| compound | system | method | remark | electron affinity [eV] |
|---|---|---|---|---|
| MoSeTe | freestanding sheet | GGA-PBE | doubtful | 4.23 |